compound & space group & case & method & result \\
\hline
strontium silver bismuth selenide (SrAgBiSe₃) & P2₁/m & (010) slab, film 6.3 angstroms in thickness & r2SCAN+D3(BJ) & specific surface energy 0.77 J m-2 \\
niobium vanadium carbide (NbVC) & C2/m & (010) slab, film 7.5 angstroms in thickness & HISS & electron work function 3.26 eV \\